First-principles data

Si: the Si(001) surface with 1 N, 3 P and 2 H added, and 3 Si removed, structure f4617f | PBEsol | relative energy (starting structure = 0): -0.37 eV